Computed values

With GAM, we obtain for C substituting for N in Zr3TiN (space group R-3m) (1 in 7) a D(E) averaged from about 0.4 eV below to about 0.4 eV above EF of 1.007 states/eV per atom.
With rVV10, we obtain for Rh5Ru4 (space group I4/mmm, No. 139) a D(E) averaged from about 0.4 eV below to about 0.4 eV above EF of 1.028 states/eV per atom.
With r2SCAN+D3(BJ)-ATM, we obtain for Hg substituting for Zn in Ti2ZnN (space group P63/mmc) (12.5% Hg) a D(E) averaged from about 0.4 eV below to about 0.4 eV above EF of 0.488 states/eV per atom.
With DFT-PBEsol, we obtain for a S atom occupying a Br lattice site in CaRbBrI2 (space group P2_1/m, No. 11) (substituted fraction x = 1/6) a total magnetic moment per cell of 1 μB.
Calculations on a sheet of ScBi2SbSe6 (space group Cm) (1 layer) with DFT (LDA) yield an effective mass of electrons of 0.22 mₑ.
With optB88-vdW, we obtain for the (010) facet of Hg2Cd2MgTe5 (space group Imm2, No. 44) (t_film = 6.9 Å) a conduction band minimum below the vacuum level of 3.9 eV.
With DFT-PBEsol, we obtain for the neutral Li interstitial in Cr4NiCoS8 (space group I-4m2, No. 119) (calculated in a cell of 28 atoms) (remark: doubtful) a largest displacement magnitude among host-lattice atoms of 0.171 Å.
Calculations on ZnCo2Y3 (space group P4/mmm, No. 123) with DFT-PBEsol yield an E_form of -0.2 eV atom⁻¹.
With PET-OMat-S (machine-learned potential), we obtain for Mo3Zr2Ge4 (space group P2_1/c, No. 14) a minimum optical phonon frequency ω_min at the Γ point (imaginary modes negative) of 65.97 cm^-1.
Calculations on the (100) surface of TaVGe (space group P4/nmm) (7.1 Å film) with DFT-r2SCAN yield a D(E) averaged from about 0.2 eV below to about 0.2 eV above EF of 0.778 states/eV per atom.
With DFT-HSE06, we obtain for the (001) facet of Al2AuMg8 (space group Immm, No. 71) (t_film = 14.3 Å) (remark: doubtful: it includes the strain energy of another functional's geometry) a specific surface energy of 0.7 J/m^2.
Calculations on the (100) facet of MoTa (space group C2/m, No. 12) (t_film = 15.9 Å) with DFT-HSE06 (remark: doubtful) yield a D(E) averaged from about 0.2 eV below to about 0.2 eV above EF of 0.476 states/eV per atom.